Computed values

a free-standing (011) film of 8 cation layers cut from polar orthorhombic (Pca21) ZrO2, polar axis c, with 1 × (O added as a peroxide) on each face per 38 Å² cell, faces named by its polarization as cut by r2SCAN+rVV10 (remark: not checked against measurements; the film left that phase as it relaxed, and what it became depends on the search) → change from the bulk in the spacing between cation layers 1 and 2 (counted from the polarization's positive face) -35.5 %, change from the bulk in the spacing between cation layers 2 and 3 (counted from the polarization's positive face) 39.5 %, change from the bulk in the spacing between cation layers 3 and 4 (counted from the polarization's positive face) -28.4 %, change from the bulk in the spacing between cation layers 4 and 5 (counted from the polarization's positive face) 33.9 %, change from the bulk in the spacing between cation layers 5 and 6 (counted from the polarization's positive face) -28.4 %, change from the bulk in the spacing between cation layers 6 and 7 (counted from the polarization's positive face) 39.5 %
unsupported 8-cation-layer HfO2 (112) slab cleaved from the tetragonal P42/nmc phase, 1 oxygen per 36 Å² of each face exchanged for 2 fluorine apiece, indices for lattice parameters 3.6, 3.6 and 5.2 Å by r2SCAN+rVV10 (remark: not checked against measurements; it may have no barrier to the lower form; only metastable) → change from the bulk in the spacing between cation layers 1 and 2 (counted from the surface, mean of both faces) -10.2 %, change from the bulk in the spacing between cation layers 2 and 3 (counted from the surface, mean of both faces) 6.5 %, change from the bulk in the spacing between cation layers 3 and 4 (counted from the surface, mean of both faces) -1.4 %, change from the bulk in the spacing between cation layers 4 and 5 (counted from the surface, mean of both faces) 3.2 %